Calculated properties

compound, system, functional, remark, "log10 permeability in mol/(m s Pa) at 25 °C (dilute-gas limit, median of 5 cells)", "log10 permeability in mol/(m s Pa) at 200 °C (dilute-gas limit, median of 5 cells)", "log10 permeability in mol/(m s Pa) at 400 °C (dilute-gas limit, median of 5 cells)"
GeS2 glass, one Xe atom, transition-state theory on r2SCAN on r2SCAN+rVV10 geometries, "not checked against measurements; a learned potential made the glass; uncertain by an order of magnitude or more; a real film may be far more permeable; in some cells the barrier is only a lower bound for its path, or the top is approximate, as no saddle converged", -36.1, -28.0, -23.9